First-principles data

Q: What does scalar-relativistic ωB97M-V give for a two-atom system of uncharged Sb and Ba in free space (lowest electronic state found, relative to the separated-atom limit) (remark: not checked against measurements)?
A: The interatomic potential at 0.8 Å is 788.2 eV, the interatomic potential at 0.9 Å is 505.0 eV, the interatomic potential at 1 Å is 327.9 eV, the interatomic potential at 1.1 Å is 219.5 eV, the interatomic potential at 1.2 Å is 150.8 eV and the interatomic potential at 1.3 Å is 105.6 eV.

Q: What does scalar-relativistic MP2 give for an isolated pair of neutral Cr and Pd atoms (lowest electronic state found, relative to the separate atoms) (remark: not checked against measurements)?
A: The interatomic potential at 0.3 Å is 7273.2 eV, the interatomic potential at 0.35 Å is 4881.2 eV, the interatomic potential at 0.4 Å is 3406.2 eV, the interatomic potential at 0.45 Å is 2443.9 eV, the interatomic potential at 0.5 Å is 1800.8 eV and the interatomic potential at 0.6 Å is 1002.0 eV.

Task: estimate the scalar-relativistic LDA result for a two-atom system of uncharged Mn and Hg in free space (lowest electronic state found, relative to the separated-atom limit) (remark: not checked against measurements).
Answer: interatomic potential at 0.3 Å 10948.0 eV, interatomic potential at 0.35 Å 7249.8 eV, interatomic potential at 0.4 Å 4926.0 eV, interatomic potential at 0.45 Å 3465.8 eV, interatomic potential at 0.5 Å 2507.0 eV and interatomic potential at 0.6 Å 1362.3 eV

Q: What does scalar-relativistic ωB97M-V give for a two-atom system of uncharged V and Te in free space (lowest electronic state found, relative to the separated-atom limit) (remark: not checked against measurements)?
A: The interatomic potential at 1.3 Å is 49.42 eV, the interatomic potential at 1.4 Å is 32.57 eV, the interatomic potential at 1.5 Å is 21.00 eV, the interatomic potential at 1.6 Å is 13.02 eV, the interatomic potential at 1.8 Å is 3.621 eV and the interatomic potential at 2 Å is -0.675 eV.

Q: What does scalar-relativistic PBE0 give for an isolated pair of neutral Hf and Ir atoms (lowest electronic state found, relative to the separate atoms) (remark: not checked against measurements; lacks spin-orbit coupling, which matters here)?
A: The interatomic potential at 1.1 Å is 161.6 eV, the interatomic potential at 1.2 Å is 96.18 eV, the interatomic potential at 1.3 Å is 56.04 eV, the interatomic potential at 1.4 Å is 31.26 eV, the interatomic potential at 1.5 Å is 15.94 eV and the interatomic potential at 1.6 Å is 6.521 eV.

Q: What does scalar-relativistic MP2 give for a two-atom system of uncharged O and Kr in free space (lowest electronic state found, relative to the separated-atom limit) (remark: not checked against measurements)?
A: The interatomic potential at 0.45 Å is 825.5 eV, the interatomic potential at 0.5 Å is 612.8 eV, the interatomic potential at 0.6 Å is 357.5 eV, the interatomic potential at 0.7 Å is 214.5 eV, the interatomic potential at 0.8 Å is 126.7 eV and the interatomic potential at 0.9 Å is 73.73 eV.

Q: What does scalar-relativistic Hartree-Fock give for a two-atom system of uncharged Ne and Al in free space (lowest electronic state found, relative to the separated-atom limit) (remark: not checked against measurements)?
A: The interatomic potential at 2.6 Å is 0.224 eV, the interatomic potential at 2.8 Å is 0.132 eV and the interatomic potential at 3 Å is 0.076 eV.

Task: estimate the scalar-relativistic PBE0 result for an isolated pair of neutral Y atoms (lowest electronic state found, relative to the separate atoms) (remark: not checked against measurements).
Answer: interatomic potential at 2.2 Å 0.126 eV, interatomic potential at 2.4 Å -0.540 eV and interatomic potential at 2.6 Å -1.055 eV

Task: estimate the scalar-relativistic ωB97M-V result for a two-atom system of uncharged N and Br in free space (lowest electronic state found, relative to the separated-atom limit) (remark: not checked against measurements).
Answer: interatomic potential at 0.125 Å 11491.6 eV, interatomic potential at 0.15 Å 8271.2 eV, interatomic potential at 0.2 Å 4751.4 eV, interatomic potential at 0.25 Å 3046.8 eV, interatomic potential at 0.3 Å 2066.6 eV and interatomic potential at 0.35 Å 1413.8 eV

Q: What does scalar-relativistic MP2 give for a two-atom system of uncharged Ne and Cd in free space (lowest electronic state found, relative to the separated-atom limit) (remark: not checked against measurements)?
A: The interatomic potential at 1.8 Å is 3.084 eV, the interatomic potential at 2 Å is 1.553 eV, the interatomic potential at 2.2 Å is 0.815 eV, the interatomic potential at 2.4 Å is 0.434 eV, the interatomic potential at 2.6 Å is 0.229 eV and the interatomic potential at 2.8 Å is 0.116 eV.

Task: estimate the scalar-relativistic Hartree-Fock result for a two-atom system of uncharged Zn and Se in free space (lowest electronic state found, relative to the separated-atom limit) (remark: not checked against measurements).
Answer: interatomic potential at 0.25 Å 10375.7 eV, interatomic potential at 0.3 Å 6840.7 eV, interatomic potential at 0.35 Å 4506.6 eV, interatomic potential at 0.4 Å 3096.3 eV, interatomic potential at 0.45 Å 2221.1 eV and interatomic potential at 0.5 Å 1627.2 eV

Q: What does scalar-relativistic Hartree-Fock give for a two-atom system of uncharged H and Ga in free space (lowest electronic state found, relative to the separated-atom limit) (remark: not checked against measurements)?
A: The interatomic potential at 1.2 Å is 0.193 eV and the interatomic potential at 1.3 Å is -0.886 eV.

Q: What does scalar-relativistic PBE0 give for a two-atom system of uncharged Si and Sn in free space (lowest electronic state found, relative to the separated-atom limit) (remark: not checked against measurements)?
A: The interatomic potential at 0.25 Å is 7533.1 eV, the interatomic potential at 0.3 Å is 5016.9 eV, the interatomic potential at 0.35 Å is 3488.0 eV, the interatomic potential at 0.4 Å is 2456.1 eV, the interatomic potential at 0.5 Å is 1308.3 eV and the interatomic potential at 0.6 Å is 766.2 eV.

Q: What does scalar-relativistic ωB97M-V give for a two-atom system of uncharged Zr and Bi in free space (lowest electronic state found, relative to the separated-atom limit) (remark: not checked against measurements; lacks spin-orbit coupling, which matters here)?
A: The interatomic potential at 1.8 Å is 12.39 eV, the interatomic potential at 2 Å is 4.027 eV, the interatomic potential at 2.2 Å is 0.061 eV and the interatomic potential at 2.4 Å is -1.435 eV.

Q: What does scalar-relativistic r2SCAN give for an isolated pair of neutral Xe and Os atoms (lowest electronic state found, relative to the separate atoms) (remark: not checked against measurements; lacks spin-orbit coupling, which matters here)?
A: The interatomic potential at 1.2 Å is 140.0 eV, the interatomic potential at 1.3 Å is 91.94 eV, the interatomic potential at 1.4 Å is 60.31 eV, the interatomic potential at 1.5 Å is 39.76 eV, the interatomic potential at 1.6 Å is 26.32 eV and the interatomic potential at 1.8 Å is 11.36 eV.

Task: estimate the scalar-relativistic PBE0 result for an isolated pair of neutral Al and Rh atoms (lowest electronic state found, relative to the separate atoms) (remark: not checked against measurements).
Answer: interatomic potential at 0.5 Å 1109.9 eV, interatomic potential at 0.6 Å 630.4 eV, interatomic potential at 0.7 Å 380.9 eV, interatomic potential at 0.8 Å 238.5 eV, interatomic potential at 0.9 Å 150.8 eV and interatomic potential at 1 Å 94.44 eV

Q: What does scalar-relativistic LDA give for an isolated pair of neutral Ca and Zr atoms (lowest electronic state found, relative to the separate atoms) (remark: not checked against measurements)?
A: The interatomic potential at 2 Å is 0.293 eV, the interatomic potential at 2.2 Å is -0.598 eV, the interatomic potential at 2.4 Å is -1.159 eV and the interatomic potential at 2.6 Å is -1.397 eV.

Task: estimate the scalar-relativistic r2SCAN result for an isolated pair of neutral Al and Nb atoms (lowest electronic state found, relative to the separate atoms) (remark: not checked against measurements).
Answer: interatomic potential at 0.5 Å 1061.6 eV, interatomic potential at 0.6 Å 591.6 eV, interatomic potential at 0.7 Å 358.3 eV, interatomic potential at 0.8 Å 232.5 eV, interatomic potential at 0.9 Å 156.1 eV and interatomic potential at 1 Å 104.6 eV

Task: estimate the scalar-relativistic MP2 result for a two-atom system of uncharged As and W in free space (lowest electronic state found, relative to the separated-atom limit) (remark: not checked against measurements; lacks spin-orbit coupling, which matters here; less sure, as one determinant describes the pair poorly).
Answer: interatomic potential at 1.2 Å 74.75 eV

Q: What does scalar-relativistic LDA give for an isolated pair of neutral Br and Ba atoms (lowest electronic state found, relative to the separate atoms) (remark: not checked against measurements)?
A: The interatomic potential at 0.7 Å is 944.9 eV, the interatomic potential at 0.8 Å is 572.1 eV, the interatomic potential at 0.9 Å is 362.7 eV, the interatomic potential at 1 Å is 240.6 eV, the interatomic potential at 1.1 Å is 164.3 eV and the interatomic potential at 1.2 Å is 113.2 eV.

Q: What does scalar-relativistic CCSD(T) give for an isolated pair of neutral H and Bi atoms (lowest electronic state found, relative to the separate atoms) (remark: not checked against measurements)?
A: The interatomic potential at 0.07 Å is 8885.3 eV, the interatomic potential at 0.1 Å is 5054.0 eV, the interatomic potential at 0.125 Å is 3443.8 eV, the interatomic potential at 0.15 Å is 2451.6 eV, the interatomic potential at 0.2 Å is 1368.8 eV and the interatomic potential at 0.25 Å is 850.8 eV.

Task: estimate the scalar-relativistic CCSD(T) result for a two-atom system of uncharged Nb and Bi in free space (lowest electronic state found, relative to the separated-atom limit) (remark: not checked against measurements; lacks spin-orbit coupling, which matters here).
Answer: interatomic potential at 2 Å 2.991 eV, interatomic potential at 2.2 Å -0.692 eV and interatomic potential at 2.4 Å -2.010 eV

Q: What does scalar-relativistic MP2 give for an isolated pair of neutral Cl and V atoms (lowest electronic state found, relative to the separate atoms) (remark: not checked against measurements)?
A: The interatomic potential at 0.6 Å is 493.4 eV, the interatomic potential at 0.7 Å is 303.3 eV, the interatomic potential at 0.8 Å is 181.3 eV, the interatomic potential at 0.9 Å is 107.9 eV, the interatomic potential at 1 Å is 67.58 eV and the interatomic potential at 1.1 Å is 44.88 eV.

Q: What does scalar-relativistic CCSD(T) give for an isolated pair of neutral Ag and In atoms (lowest electronic state found, relative to the separate atoms) (remark: not checked against measurements)?
A: The interatomic potential at 0.9 Å is 406.0 eV, the interatomic potential at 1 Å is 262.4 eV, the interatomic potential at 1.1 Å is 172.1 eV, the interatomic potential at 1.2 Å is 113.3 eV, the interatomic potential at 1.3 Å is 73.54 eV and the interatomic potential at 1.4 Å is 47.18 eV.